At the r2SCAN level, Ca$_6$As$_2$ON (#123) shows a Ca–N nearest-neighbor distance of 2.32 Å, a Ca–O nearest-neighbor distance of 2.35 Å and a Ca–As nearest-neighbor distance of 3.26 Å.

At the r2SCAN level, TiTa3S6 (P6322) shows a 3d orbital population per Ti atom (occupied states) of 2.8, an occupied Ti 3d band center relative to the Fermi level of -2.86 eV, a 5d orbital population per Ta atom (occupied states) of 4.0, a 3p orbital population per S atom (occupied states) of 4.5 and an occupied S 3p band center relative to the Fermi level of -4.75 eV.